Q: What does r2SCAN give for tetragonal Y2RhPd [P4/mmm]?
A: The plasma frequency is 5.57 eV, the rms Fermi velocity is 7.06 ×10⁵ m/s, the resistivity times mean free path is 12.1 ×10⁻¹⁶ Ω m², the lowest plasma frequency is 4.82 eV, the highest plasma frequency is 5.90 eV and the resistivity times mean free path along best axis is 11.2 ×10⁻¹⁶ Ω m².

Task: estimate the r2SCAN result for tetragonal Au3Cd [I4/mmm].
Answer: plasma frequency 7.29 eV, rms Fermi velocity 12.7 ×10⁵ m/s, resistivity times mean free path 12.3 ×10⁻¹⁶ Ω m², lowest plasma frequency 6.43 eV, highest plasma frequency 7.69 eV and resistivity times mean free path along best axis 11.2 ×10⁻¹⁶ Ω m²

Q: What does r2SCAN give for rhombohedral MgNi2In4 [R-3m]?
A: The plasma frequency is 5.79 eV, the rms Fermi velocity is 7.52 ×10⁵ m/s, the resistivity times mean free path is 11.8 ×10⁻¹⁶ Ω m², the lowest plasma frequency is 3.84 eV, the highest plasma frequency is 6.54 eV and the resistivity times mean free path along best axis is 9.53 ×10⁻¹⁶ Ω m².

Q: What does r2SCAN give for orthorhombic CuPtSnS4 [Imma]?
A: The plasma frequency is 2.89 eV, the rms Fermi velocity is 4.27 ×10⁵ m/s, the resistivity times mean free path is 25.8 ×10⁻¹⁶ Ω m², the lowest plasma frequency is 2.54 eV, the highest plasma frequency is 3.23 eV and the resistivity times mean free path along best axis is 19.2 ×10⁻¹⁶ Ω m².

Task: estimate the r2SCAN result for orthorhombic Mg2Co3Ga4 [Fmmm].
Answer: plasma frequency 3.37 eV, rms Fermi velocity 4.41 ×10⁵ m/s, resistivity times mean free path 20.9 ×10⁻¹⁶ Ω m², lowest plasma frequency 2.84 eV, highest plasma frequency 4.02 eV and resistivity times mean free path along best axis 15.7 ×10⁻¹⁶ Ω m²

Q: What does r2SCAN give for Mg4Ag15In [P4/mmm]?
A: The plasma frequency is 7.33 eV, the rms Fermi velocity is 11.5 ×10⁵ m/s, the resistivity times mean free path is 11.0 ×10⁻¹⁶ Ω m², the lowest plasma frequency is 7.19 eV, the highest plasma frequency is 7.40 eV and the resistivity times mean free path along best axis is 10.7 ×10⁻¹⁶ Ω m².

Task: estimate the r2SCAN result for hexagonal Co2Ir [P6/mmm].
Answer: plasma frequency 5.36 eV, rms Fermi velocity 4.83 ×10⁵ m/s, resistivity times mean free path 9.28 ×10⁻¹⁶ Ω m², lowest plasma frequency 4.58 eV, highest plasma frequency 6.65 eV and resistivity times mean free path along best axis 6.86 ×10⁻¹⁶ Ω m²

Task: estimate the r2SCAN result for Mg3Rh4Zn [R-3m].
Answer: plasma frequency 6.11 eV, rms Fermi velocity 6.68 ×10⁵ m/s, resistivity times mean free path 9.16 ×10⁻¹⁶ Ω m², lowest plasma frequency 5.87 eV, highest plasma frequency 6.22 eV and resistivity times mean free path along best axis 8.89 ×10⁻¹⁶ Ω m²

Q: What does r2SCAN give for orthorhombic Ba2Ag3Sn [Fmmm]?
A: The plasma frequency is 2.34 eV, the rms Fermi velocity is 3.55 ×10⁵ m/s, the resistivity times mean free path is 38.0 ×10⁻¹⁶ Ω m², the lowest plasma frequency is 1.11 eV, the highest plasma frequency is 3.07 eV and the resistivity times mean free path along best axis is 23.6 ×10⁻¹⁶ Ω m².

Task: estimate the r2SCAN result for La7NiRh4 [Cm].
Answer: plasma frequency 2.48 eV, rms Fermi velocity 3.15 ×10⁵ m/s, resistivity times mean free path 27.2 ×10⁻¹⁶ Ω m², lowest plasma frequency 2.32 eV, highest plasma frequency 2.70 eV and resistivity times mean free path along best axis 23.2 ×10⁻¹⁶ Ω m²

Task: estimate the r2SCAN+rVV10 result for La4PdPtI2 [P2/m].
Answer: plasma frequency 2.52 eV, rms Fermi velocity 3.04 ×10⁵ m/s, resistivity times mean free path 25.2 ×10⁻¹⁶ Ω m², lowest plasma frequency 0.90 eV, highest plasma frequency 3.05 eV and resistivity times mean free path along best axis 17.6 ×10⁻¹⁶ Ω m²

Q: What does r2SCAN give for orthorhombic La5Ga2Sn2 [Cmce]?
A: The plasma frequency is 1.71 eV, the rms Fermi velocity is 2.41 ×10⁵ m/s, the resistivity times mean free path is 44.3 ×10⁻¹⁶ Ω m², the lowest plasma frequency is 1.13 eV, the highest plasma frequency is 2.02 eV and the resistivity times mean free path along best axis is 32.6 ×10⁻¹⁶ Ω m².

Q: What does r2SCAN give for Pd7In [I4/mmm]?
A: The plasma frequency is 4.80 eV, the rms Fermi velocity is 3.23 ×10⁵ m/s, the resistivity times mean free path is 9.26 ×10⁻¹⁶ Ω m², the lowest plasma frequency is 3.81 eV, the highest plasma frequency is 5.23 eV and the resistivity times mean free path along best axis is 8.01 ×10⁻¹⁶ Ω m².

Q: What does r2SCAN give for trigonal CaGaIrO6 [P-31c]?
A: The plasma frequency is 0.93 eV, the rms Fermi velocity is 1.09 ×10⁵ m/s, the resistivity times mean free path is 70.3 ×10⁻¹⁶ Ω m², the lowest plasma frequency is 0.47 eV, the highest plasma frequency is 1.08 eV and the resistivity times mean free path along best axis is 54.3 ×10⁻¹⁶ Ω m².

Task: estimate the r2SCAN result for hexagonal HfNiAl [P-62m].
Answer: plasma frequency 3.04 eV, rms Fermi velocity 4.29 ×10⁵ m/s, resistivity times mean free path 24.1 ×10⁻¹⁶ Ω m², lowest plasma frequency 0.99 eV, highest plasma frequency 5.08 eV and resistivity times mean free path along best axis 8.94 ×10⁻¹⁶ Ω m²

Q: What does r2SCAN give for orthorhombic YIrSi2 [Immm]?
A: The plasma frequency is 3.36 eV, the rms Fermi velocity is 4.85 ×10⁵ m/s, the resistivity times mean free path is 22.9 ×10⁻¹⁶ Ω m², the lowest plasma frequency is 2.51 eV, the highest plasma frequency is 4.54 eV and the resistivity times mean free path along best axis is 12.6 ×10⁻¹⁶ Ω m².